{"compound": "8-formula-unit SrTiO₃ perovskite supercell with 4 Na substituted for Sr and 4 Nb for Ti", "system": "single quasirandom supercell with P1 symmetry at zero stress", "method": "GGA-PBEsol", "remark": "not checked against measurements", "highest optic-mode wavenumber at the Brillouin-zone centre (cell of 40 atoms, LO–TO splitting omitted) [cm-1]": 873}